With rMS-RPBEl, we obtain for a neutral Cd vacancy (site 6 of 6) in Cd6HgTe7 (space group R3m) (42-atom cell, from the pure elements) (remark: doubtful: it includes the strain energy of another functional's geometry) a defect formation energy of 2.41 eV.
Calculations on L10 CoNi(110) surface (10.3 Å thick) with DFT (PBEsol) yield a density of electronic states g(E) within roughly 0.2 eV on either side of the Fermi level of 1.293 states/eV per atom, a spin polarization P close to the Fermi level of -72.87 % and a highest spin moment of any atom of 1.899 Bohr magnetons.
With LAK, we obtain for a neutral vacant oxygen site (Va_O) (6-fold site) in KH3O2 (space group P2_1/c) (relative to the pure elements, supercell of 24 atoms) (remark: doubtful: it includes the strain energy of another functional's geometry) a defect formation energy of 4.02 eV.
With DFT (PBEsol), we obtain for a neutral vacant aluminum site (Va_Al) in Fe3AlN4 (space group R3m) (relative to the pure elements, supercell of 32 atoms) a defect formation energy of 5.90 eV.
Calculations on Sr2HfZrO6 (space group P4/m) with DFT (r2SCAN) yield a directional harmonic mean hole mass ⟨1/m_h*⟩⁻¹ of 1.250 m_0, an isotropic shear modulus μ (Hill approximation) of 103.1 GPa, a Hill-averaged Young's modulus of 255.5 GPa, a highest Γ-point phonon frequency of the simulation cell of 792.0 cm-1, a median photon energy of the optical transitions of 9.188 eV and a ν_H of 0.240.
With WC, we obtain for ZnTiO3 (space group Cmc2_1) (remark: doubtful: it includes the strain energy of another functional's geometry) an E_form of -2.52 eV atom⁻¹. When ZnTiO3 (R-3) is measured, the formation enthalpy is -309.1 kcal/mol (298 K).
With hybrid DFT (HSE06), we obtain for Fr2ScAgCl6(110) surface (space group Fm-3m) (11.0 Å thick) a conduction band minimum below the vacuum level of 3.08 eV.
With DFT (PBEsol), we obtain for a scandium-on-strontium substitution (Sc_Sr) in BaSr2S3 (space group Immm) (1 of 10 replaced) an energy of substitution of 1.34 eV.
With DFT (r2SCAN), we obtain for a gold-on-platinum substitution (Au_Pt) in L12 Pt3Sn (space group Pm-3m) (16.7% Au doping) a lattice parameter a of 4.052 Å, an average distance from the dopant site to its 12 nearest neighbors of 2.866 Å and a ΔV_atom/V_atom of 1.991 %.
With PBEsol+DMFT, we obtain for Fe2AlB2 MAB phase a largest long-lived d-shell local moment in the paramagnetic state of 0.671 Bohr magnetons and a largest instantaneous d-shell magnetic moment of 1.765 Bohr magnetons.
With OFR2, we obtain for a selenium-on-tellurium substitution (Se_Te) in Hf3S5Te (space group P3m1) (1 of 4 replaced) (remark: doubtful: it includes the strain energy of another functional's geometry) an energy of substitution of -0.92 eV.
With DFT (PBEsol), we obtain for La2PdPtGa4Al8 (space group I4/mmm) a density of electronic states g(E) within roughly 0.4 eV on either side of the Fermi level of 0.222 states/eV per atom and an energy of mixing ΔE_mix (reference states: LaPdGa2Al4 and LaPtGa2Al4, both in space group P4/mmm) of 1.408 meV atom⁻¹.
With DFT (PBEsol), we obtain for a sheet of NbMoSe4 a density of electronic states g(E) within roughly 0.4 eV on either side of the Fermi level of 0.609 states/eV per atom.
Calculations on an oxygen-on-sulfur substitution (O_S) in RhBiS2 (space group R-3m) (1 of 14 replaced) with hybrid DFT (HSE06) yield an energy of substitution of 0.01 eV.
With r2SCAN+rVV10, we obtain for a neutral Zn vacancy (site 2 of 2) in Cd2HgZn2S5 (space group Cm) (30-atom cell, from the pure elements) a defect formation energy of 4.46 eV.
Calculations on LaCu2GaGe (space group P4/nmm) with DFT (LDA) yield a computed band gap of 0.00 eV.